First-principles data

Tricarbonyl(trimethylenemethane)ruthenium adsorbed on a full inhibitor layer of 1,2,4-triazole (bound by triazole + OH* → C2H2N3* + H2O; 3.4 per nm²) on amorphous SiO2 with 4.1 OH per nm² (1.45 nm² cell) was studied in transition-state theory on optB88-vdW//r²SCAN+rVV10 (remark: not checked against measurements; one patch of a glass that a learned potential made; the slab has a lower form; with estimated vibrations), where its Arrhenius activation energy for molecular desorption (250 °C) equals 0.65 eV, its 150 °C rate constant for desorption as the intact molecule, as log10(k/s⁻¹) equals 9.7, its 250 °C rate constant for desorption as the intact molecule, as log10(k/s⁻¹) equals 11.3 and its 350 °C rate constant for desorption as the intact molecule, as log10(k/s⁻¹) equals 12.3.
AbA BcB-stacked Janus bilayer WSSe (S-W-Se/Se-W-S) (stacking order: bottom → top, anions: uppercase, applied field: D/ε0 out of plane, positive direction: up, geometry: fixed, step: top vacuum − bottom vacuum, bare field drop: excluded) was studied in rev-vdW-DF2 (remark: not checked against measurements), where its ΔV at D/ε0 = 2 V/nm equals 2129.3 mV.
the Ir(C2H5)(CO)3···Zn(C2H5)Cl product complex formed by gas-phase ligand exchange between IrCl(CO)3 and Zn(C2H5)2 (singlet state) was studied in ωB97X-D3(BJ), where its entropy change from the isolated reactants at 298 K and 1 bar equals -177.5 J/(mol K), its iridium–zinc interatomic distance for the additional bond joining the reactants equals 2.64 angstrom, its Mayer bond order of the additional Ir–Zn bond between the two reactants equals 0.31 and its Hirshfeld partial charge summed over the first reactant's atoms equals -0.06 e.
Within B2GP-PLYP-D3(BJ)//ωB97X-D3(BJ), the gas-phase ion-pair formation e⁻ + AsH2(NEtMe) → AsH2⁻ + NEtMe⁺ (rearranged) + e⁻ (remark: not checked against measurements) is found to have a thermochemical reaction threshold ΔE(0 K) of 6.29 eV.